surface reaction cyclo[C(CH2CH3)(SiCl2)CHCHCHCH](ads) → EtCp(ads) + SiCl2(ads) on Si-terminated IrSi(011) (b < a < c setting)
functional: RPBE//rev-vdW-DF2
forward barrier E_a,fwd, referenced to the adsorbed reactant: 0.84 eV